Calculated properties

formula  system  method  remark  log10 of the ratio of the uptake rate on Si₃N₄ to that on SiO₂ at 250 °C  log10 of the ratio of the uptake rate on Si₃N₄ to that on SiO₂ at 400 °C  log10 of the ratio of the uptake rate on Si₃N₄ to that on SiO₂ at 550 °C
amorphous Si3N4 with 4.3 NH2 and 4.3 NH per nm² versus amorphous SiO2 with 4.1 OH per nm²  initial uptake of MoCl5 after the inhibitor trimethoxy(propyl)silane (100 Pa; a full layer wherever it stays), precursor at 10 Pa  transition-state theory on r²SCAN+rVV10 (no better than guessing on published processes)  this method missed its lab check on sticking probabilities; first steps on ideal surfaces, not a film's selectivity; one patch of a glass that a learned potential made; the slab has a lower form; this approach missed its lab check on selectivity; uptake on Si3N4 may be too high; uptake on SiO2 may be too low  1.0  1.7  1.7